DFT results

Crystal  Symmetry  Theory  G-modulus [GPa]  Elastic modulus [GPa]  Poisson coefficient  Density [g/cm³]  Inverse volume compressibility [GPa]  Universal anisotropy
Rh2TiAl  I4/mmm  DFT (r2SCAN)  99.0  257  0.30  8.31  215  0.51